Calculated properties

At the HSE06-D3(BJ)//r2SCAN+rVV10 with a CCSD(T) cluster correction level, the etch step (*O)SiF3 + HF(g) → *OH + SiF4(g) (HF breaking the last Si-O back bond; once the site has reacted with 2 HF) on α-quartz SiO2 (10-10) slab, vicinal silanol coverage 7.6 nm⁻² (cell area 1.31 nm²) (remark: not checked against measurements) shows an adsorption energy E_ads before reaction (negative = exothermic) of -0.56 eV, an E(separated products) − E(separated reactants) of -0.21 eV, an energy of the adsorbed products relative to the separated reactants of -0.49 eV and a desorption energy of the gas-phase product of 0.28 eV. According to HSE06-D3(BJ)//r2SCAN+rVV10, the etch step Br2(g) → Br (held as an anion, near the surface but with no covalent bond to it) + Br (on the site's own Ge and its neighbour Ge), with the surface's Ge-Ge (the named bond) parted (the first reaction of Br2 near the Ge-Ge chain bond of (*Ge)(*GeH)2GeBr) on Ge(110) with one H bonded to every outermost Ge atom (1.36 nm² supercell) (remark: not checked against measurements) has an E_ads before reaction (negative = bound) of -0.42 eV and a reaction energy relative to the separated reactants of 0.23 eV.